DFT results

Compound; Symmetry; Case; Functional; Remark; Formation energy [eV]
Ti₁₃Co₂; P-1; neutral antisite Ti on the Co sublattice, 30-atom cell, Ti-rich growth conditions; PET-MAD-S 1.6 (machine-learned potential); -; 1.11
HfNb₂WN₂; P4mm; neutral Hf monovacancy, relative to the pure elements, supercell of 24 atoms; DFT (PBEsol); -; 3.41
Ba3Rh2O7; I4/mmm; neutral Rh vacancy, 24-atom cell, from the pure elements; SevenNet-0 (machine-learned potential); -; 2.93
ScRhCu₄; F-43m; neutral antisite Sc on the Cu sublattice, relative to the pure elements, supercell of 24 atoms; hybrid DFT (HSE06); doubtful: it includes the strain energy of another functional's geometry; 0.08
Nb₃Ru₅Co₂Ag₂; Pm; neutral C in an interstitial position, relative to the pure elements, supercell of 24 atoms; DFT (PBEsol); -; 0.34
SnSi₄C₂Ge₃; Cm; neutral antisite C on the Si sublattice (next to 1 C), relative to the pure elements, supercell of 30 atoms; PET-OMat-S (machine-learned potential); -; 1.64
Na₂ZrF₆; P-31m; neutral antisite Zr on the Na sublattice, relative to the pure elements, supercell of 27 atoms; GAM; doubtful: it includes the strain energy of another functional's geometry; 4.84
GaNbO₄; I4₁md; neutral antisite Nb on the Ga sublattice, relative to the pure elements, supercell of 36 atoms; optPBE-vdW; doubtful: it includes the strain energy of another functional's geometry; -1.48
CaCo₂As₂; I4/mmm; neutral As monovacancy, relative to the pure elements, supercell of 25 atoms; SevenNet-l3i5 (machine-learned potential); -; 2.47
SrYO; P-1; neutral O monovacancy (site 1 of 2), relative to the pure elements, supercell of 36 atoms; MS1; doubtful: it includes the strain energy of another functional's geometry; 6.52
Sn₄Ge₃Si₃; Cm; neutral Si monovacancy (site 1 of 3), relative to the pure elements, supercell of 30 atoms; rSCAN; doubtful: it includes the strain energy of another functional's geometry; 2.42
Ti4MoAl3; Cm; neutral Mo-on-Al antisite (next to 4 Al, 2 Mo and 6 Ti), 32-atom cell, from the pure elements; DFT (PBEsol); -; 0.87
CsScS2; R-3m; neutral Sc interstitial, 28-atom cell, from the pure elements; AM05; doubtful: it includes the strain energy of another functional's geometry; 1.61
Ca3Au4Zn2In2; P-3m1; neutral Zn interstitial, 33-atom cell, from the pure elements; hybrid DFT (HSE06); doubtful: it includes the strain energy of another functional's geometry; 0.06
Fe₃NiSi₄; R3; neutral antisite Ni on the Fe sublattice, relative to the pure elements, supercell of 32 atoms; DFT (r2SCAN); -; -0.28
LiTlSSe; I2₁2₁2₁; neutral antisite S on the Se sublattice, relative to the pure elements, supercell of 32 atoms; DFT (PBEsol); -; -0.10
MgTi2Pt2CuZn2; P-4m2; neutral Cu-on-Ti antisite, 32-atom cell, from the pure elements; DFT (r2SCAN); -; 1.25
Y₃AgAl₃Ge₂; P31m; neutral Ge monovacancy, relative to the pure elements, supercell of 27 atoms; PET-MAD-S 1.6 (machine-learned potential); -; 2.14
MoMn₂B₄; Immm; neutral B monovacancy (9-fold site), relative to the pure elements, supercell of 35 atoms; PET-OMat-S (machine-learned potential); -; 1.25
C14 Nb₂Ni₃Si; -; neutral Si monovacancy, relative to the pure elements, supercell of 36 atoms; DFT (r2SCAN); -; 3.94
Sc₂Co₃Si; P6₃/mmc; neutral Sc monovacancy, relative to the pure elements, supercell of 36 atoms; r2SCAN+rVV10; doubtful: it includes the strain energy of another functional's geometry; 3.08
HfZrAsP; R3m; neutral N in an interstitial position, relative to the pure elements, supercell of 28 atoms; DFT (PBEsol); doubtful: two programs disagree under PBEsol; 0.55
Sb₃Te₂S; P-3m1; neutral Sb monovacancy (site 2 of 3), relative to the pure elements, supercell of 48 atoms; HSE06+D3(BJ); doubtful: it includes the strain energy of another functional's geometry; 1.94
PdSnS; P2₁3; neutral antisite S on the Pd sublattice, relative to the pure elements, supercell of 24 atoms; DFT-LDA; doubtful: it includes the strain energy of another functional's geometry; 0.69
LaPt₄Ge₁₂; Im-3; neutral antisite Ge on the Pt sublattice, relative to the pure elements, supercell of 34 atoms; DFT (PBEsol); -; 1.55
MnSe; R-3m; neutral Se monovacancy (site 1 of 2), 24-atom cell, Se-rich growth conditions; hybrid DFT (HSE06); "not the ground state; doubtful: it includes the strain energy of another functional's geometry"; 5.51
CdIn₂GeN₄; I-42m; neutral Ge monovacancy, relative to the pure elements, supercell of 32 atoms; DFT (PBEsol); -; 9.39
Na₂Li₂ZrO₄; C2/m; neutral Li monovacancy, relative to the pure elements, supercell of 27 atoms; DFT (PBEsol); -; 4.35
La₂PtZn₃Ga₄; P-4m2; neutral Zn self-interstitial, relative to the pure elements, supercell of 30 atoms; hybrid DFT (HSE06); doubtful: it includes the strain energy of another functional's geometry; 1.73
PtSeTe; P-3m1; neutral Te interstitial, 24-atom cell, from the pure elements; DFT-LDA; doubtful: it includes the strain energy of another functional's geometry; 2.59
Nb₆CP₂; C2/m; neutral Nb monovacancy (14-fold site), relative to the pure elements, supercell of 27 atoms; DFT (PBEsol); -; 3.57
Ca₃Pd₄Al₄; I-42m; neutral Pd monovacancy, relative to the pure elements, supercell of 33 atoms; DFT-LDA; doubtful: it includes the strain energy of another functional's geometry; 1.81